Computed values

Q: What does DFT-LDA give for VSeTe in P-3m1 (P-3m1 order with 25% unlike pairs)?
A: The formation energy is -0.5 eV/atom.